Calculated properties

formula & case & theory & remark & initial-state Ga 1s binding-energy shift (relative to its element's mean in the defect-free film) [eV] & initial-state Ga 1s binding-energy shift (relative to the same atom without the defect) [eV] \\
\hline
a-Ga$_{2}$O$_{3}$ & Ga atom (bonded to 4 O; 2.49 Å from the defect) at an O vacancy (charge +2; the missing O was bonded to 3 Ga; nearest metals Ga at 1.8 Å, Ga at 2.5 Å, Ga at 2.5 Å, Ga at 2.5 Å and Ga at 3.1 Å) & r²SCAN & not checked against measurements; a learned potential made the glass; includes a lasting rearrangement of the glass; without the cell's charged background, about 0.2 eV higher per unit of positive charge; with the core hole its sign may differ & 0.34 & 0.42 \\
a-InGaZnO (In:Ga:Zn = 2:1:1) & Ga atom (bonded to 5 O; 3.84 Å from the defect) at an O vacancy with one H 2.6 Å away (charge -1; as H on metal; the missing O was bonded to 1 In, 1 Ga and 2 Zn; the metals nearest to the vacant site are Ga at 1.6 Å, In at 1.7 Å, Zn at 2.2 Å, Zn at 2.3 Å and Zn at 3.6 Å) & r²SCAN & not checked against measurements; a learned potential made the glass; metals trap two of the electrons, and in HSE06 such forms are almost never as stable as charge +1; without the cell's charged background, about 0.2 eV higher per unit of positive charge; with the core hole its sign may differ & -0.14 & -0.06 \\
amorphous In-Ga-Zn oxide (In:Ga:Zn = 5:1:6) & Ga atom (bonded to 4 O; 3.93 Å from the defect) at an O vacancy (charge +2; the missing O was bonded to 1 In and 3 Zn; nearest metals Zn at 2.2 Å, In at 2.3 Å, Zn at 2.3 Å, Zn at 2.9 Å and Zn at 3.7 Å) & r²SCAN & not checked against measurements; a learned potential made the glass; includes a lasting rearrangement of the glass; without the cell's charged background, about 0.2 eV higher per unit of positive charge; with the core hole its sign may differ & 0.20 & 0.43 \\
a-GaZnO (Ga:Zn = 2:1) & Ga atom (bonded to 4 O; 2.46 Å from the defect) at interstitial H (charge +1; as a hydroxyl; nearest metals Ga at 2.4 Å, Ga at 2.5 Å, Zn at 2.5 Å, Ga at 2.6 Å and Ga at 3.4 Å) & r²SCAN & not checked against measurements; a learned potential made the glass; includes a lasting rearrangement of the glass; without the cell's charged background, about 0.2 eV higher per unit of positive charge; with the core hole its sign may differ & 0.14 & -0.17 \\
amorphous In-Ga oxide (In:Ga = 1:2) & Ga atom (bonded to 4 O; 3.55 Å from the defect) at an O vacancy (charge +2; the missing O was bonded to 2 In and 1 Ga; nearest metals Ga at 2.2 Å, In at 2.5 Å, Ga at 2.5 Å, In at 2.9 Å and In at 3.5 Å) & r²SCAN & not checked against measurements; a learned potential made the glass; without the cell's charged background, about 0.2 eV higher per unit of positive charge; with the core hole its sign may differ & -0.21 & 0.09 \\
amorphous Ga-Zn oxide (Ga:Zn = 1:1) & Ga atom (bonded to 4 O; 3.62 Å from the defect) at an O vacancy with one H 2.2 Å away (charge -1; as H on metal; the missing O was bonded to 1 Ga and 3 Zn; the metals nearest to the vacant site are Zn at 1.5 Å, Zn at 1.9 Å, Zn at 2.1 Å, Ga at 2.3 Å and Ga at 3.4 Å) & r²SCAN & not checked against measurements; a learned potential made the glass; the structure isn't a minimum in HSE06; metals trap two of the electrons; without the cell's charged background, about 0.2 eV higher per unit of positive charge; with the core hole its sign may differ & -0.09 & 0.07 \\
a-InGaZnO (In:Ga:Zn = 1:2:1) & Ga atom (bonded to 4 O; 3.93 Å from the defect) at an O vacancy with one H 3.3 Å away (charge -1; as H on metal; the missing O was bonded to 2 Ga and 1 Zn; the metals nearest to the vacant site are In at 1.5 Å, Ga at 1.8 Å, Zn at 2.1 Å, In at 3.2 Å and Ga at 3.3 Å) & r²SCAN & not checked against measurements; a learned potential made the glass; metals trap two of the electrons, and in HSE06 such forms are almost never as stable as charge +1; without the cell's charged background, about 0.2 eV higher per unit of positive charge; with the core hole its sign may differ & 0.23 & 0.04 \\
amorphous In-Ga oxide (In:Ga = 1:5) & Ga atom (bonded to 4 O; 3.63 Å from the defect) at an O vacancy (charge 0; the missing O was bonded to 3 Ga; nearest metals Ga at 1.4 Å, Ga at 1.7 Å, Ga at 2.1 Å, Ga at 3.1 Å and Ga at 3.6 Å) & r²SCAN & not checked against measurements; a learned potential made the glass; with the core hole its sign may differ & 0.15 & 0.00 \\
a-InGaO (In:Ga = 3:1) & Ga atom (bonded to 4 O; 3.72 Å from the defect) at an O vacancy (charge 0; the missing O was bonded to 3 In and 1 Ga; nearest metals Ga at 1.6 Å, In at 2.0 Å, In at 2.3 Å, In at 2.7 Å and Ga at 3.4 Å) & r²SCAN & not checked against measurements; a learned potential made the glass; it may ionize in a larger cell; with the core hole its sign may differ & 0.14 & 0.02 \\
a-GaZnO (Ga:Zn = 5:1) & Ga atom (bonded to 5 O; 3.44 Å from the defect) at interstitial H (charge +1; as a hydroxyl; nearest metals Ga at 2.5 Å, Ga at 2.6 Å, Ga at 3.1 Å, Ga at 3.4 Å and Ga at 3.5 Å) & r²SCAN & not checked against measurements; a learned potential made the glass; without the cell's charged background, about 0.2 eV higher per unit of positive charge; with the core hole its sign may differ & -0.03 & 0.11 \\
amorphous In-Ga oxide (In:Ga = 1:1) & Ga atom (bonded to 4 O; 3.92 Å from the defect) at interstitial H (charge -1; as H on metal; nearest metals Ga at 1.5 Å, In at 2.0 Å, In at 2.8 Å, Ga at 3.1 Å and In at 3.5 Å) & r²SCAN & not checked against measurements; a learned potential made the glass; usually not the lowest form at this charge; without the cell's charged background, about 0.2 eV higher per unit of positive charge; with the core hole its sign may differ & 0.33 & -0.03 \\